Simulation summary

Q: What does PBEsol give for HfZr3C2N2 (Pmm2, #25)?
A: The density is 8.597 g/cm3, the average nearest-neighbor distance is 2.277 Å, the cell parameter a is 3.255 Å, the b lattice parameter is 4.587 Å, the length of lattice vector c is 6.524 Å and the average Zr-site bond length (6 nearest neighbors) is 2.309 Å.

Q: What does PBE+U give for Ag2MnC2O6 (P2_1/c, #14)?
A: The magnetic moment is 0.0 μ_B/atom.